First-principles data

| crystal | symmetry | system | functional | remark | result |
|---|---|---|---|---|---|
| SbS2 | C2/m, no. 12 | - | r2SCAN+D3(BJ) | - | volume per atom 23.8 Å^3/atom |
| Sn4In3TlTi4 | Cm, no. 8 | - | DFT (PBEsol) | doubtful: the cell and its end members may not have kept one structure | mixing energy relative to TiInSn and TiTlSn in the Cmcm structure 15.84 meV/atom |
| MnRhCoGa | F-43m | (110) surface, 4.1 Å film | hybrid DFT (HSE06) | - | magnetic moment per atom 1.49 Bohr magnetons per atom |
| ScSbSe2Te | Cm, no. 8 | nanosheet, thickness 1 layer | mBEEF | doubtful: it includes the strain energy of another functional's geometry | formation energy per atom -0.91 eV/atom |
| D022 TaAl3 | I4/mmm | Sb substituting for Al (site 1 of 2), 1 in 27 | DFT (r2SCAN) | - | unit-cell parameter a 3.855 Å; c lattice constant 8.543 Å; average distance from the impurity site to the 12 nearest atoms 2.875 Å; relative change in volume per atom 1.482 % |
| Zr8NO2 | - | thin (10-10)-oriented layer, film thickness ~12 Å, plane indexed on the ordered lattice, Se replacing the outermost O atoms | TM | - | work function 3.44 eV |
| orthorhombic Al6Mn | - | In-on-Mn substitution (In_Mn), 1 out of 4 | DFT (PBEsol) | - | ΔE_sub 3.44 eV |
| RhLaSb2(100) | P4/nmm, no. 129 | 13.1-Å-thick slab | DFT (PBEsol) | - | density of states within about 0.2 eV of the Fermi energy 0.658 states/eV per atom |
| Al5NiIrRu3 | P4mm, no. 99 | Cu-on-Ni substitution (Cu_Ni), 1 out of 4 | DFT (PBEsol) | - | ΔE_sub 0.61 eV |
| FeNb8(010) | Fmmm, no. 69 | 4.8-Å-thick slab | hybrid DFT (HSE06) | doubtful: it includes the strain energy of another functional's geometry | specific surface energy 2.54 J/m2 |
| Pd2S3 | Pmmn, no. 59 | nanosheet, thickness 1 layer | DFT (r2SCAN) | - | theoretical electronic band gap 0.61 eV |
| GeI2 | P6_3mc, no. 186 | nanosheet, thickness 1 layer | rev-vdW-DF2 | - | directionally averaged hole effective mass (harmonic mean) 0.909 m₀ |
| Ti2FeKO6 | C2/c, no. 15 | F-on-O substitution (F_O) (site 3 of 3), 1 out of 24 | r2SCAN+rVV10 | not the ground state | total magnetic moment per cell 19 μB; largest single-site spin moment (m_max) 3.783 μB |
| HfLu4N4 | I4/m, no. 87 | - | DFT (r2SCAN) | - | ρ 11.90 g/cm³; average nearest-neighbour interatomic distance 2.253 Å; unit-cell parameter a 7.398 Å; c lattice constant 4.762 Å; mean interatomic distance between lutetium and its 5 nearest neighbouring atoms 2.363 Å |
| Mg2Si(111) | Fm-3m, no. 225 | 3.7-Å-thick slab | DFT (LDA) | - | CBM depth below vacuum 3.09 eV |
| Al3Co(0001) | P6_3/mmc, no. 194 | 7.5-Å-thick slab | BEEF-vdW | - | specific surface energy 1.67 J/m2 |
| LiAlTe2 | I-42d | - | hybrid DFT (HSE06) | - | theoretical largest eigenvalue gap in the neighborhood of the Fermi level 3.162 eV; theoretical E_gap (HOMO-LUMO) 3.162 eV |
| VNi5 | Cmmm | - | DFT (PBEsol) | - | lowest optical-branch frequency at the BZ center (negative for an imaginary mode) 182.9 cm^-1 |
| Ru2Sc3Mg | P4/mmm, no. 123 | - | DFT (PBEsol) | - | formation energy per atom -0.44 eV/atom |
| Ga2CoIr(110) | P4/mmm, no. 123 | 8.3-Å-thick slab | DFT (r2SCAN) | - | magnetic moment per atom 0.17 Bohr magnetons per atom |
| Ga2Au2Y | I4/mmm, no. 139 | Zn-on-Ga substitution (Zn_Ga), 1 out of 10 | DFT (r2SCAN) | - | ΔE_sub 0.14 eV |
| In4Ag2PdBa(10-10) | R-3m, no. 166 | 5.4-Å-thick slab | BLYP | doubtful: it includes the strain energy of another functional's geometry | specific surface energy 0.33 J/m2 |
| L12 SnPt3 | - | Ni-on-Sn substitution (Ni_Sn), 1 out of 8 | DFT (LDA) | doubtful: it includes the strain energy of another functional's geometry | ΔE_sub 2.10 eV |
| VTi4O8 | C2/m, no. 12 | neutral vacant Ti site (Va_Ti) (site 1 of 3), 26-atom supercell | DFT (r2SCAN) | - | density of states within about 0.4 eV of the Fermi energy 0.226 states/eV per atom; spin polarization near the Fermi level 25.74 %; largest single-site spin moment (m_max) 1.435 μB |